Calculated properties

lanthanum hexaboride [No. 221], La-site Zr, 1 of 4 replaced
functional: r2SCAN
remark: doubtful: the result may have an error that comes from the set-up or the analysis
mean distance from the doped site to its 24 nearest neighbours: 3.092 Å